First-principles data

* InGaZnO4 (space group P2/m), N on O's site next to Zn on Ga's site, Ga and Zn ordered in rows, charge +3, spin 1/2, on the O site with 1 Ga and 3 In at a mean 2.15 Å, about C1 symmetry: PBEsol on HSE06 geometries net spin on all the Ga atoms 0.00 electrons, net spin on all the In atoms 0.03 electrons, net spin on all the N atoms 0.56 electrons, net spin on all the O atoms 0.39 electrons, net spin on all the Zn atoms 0.03 electrons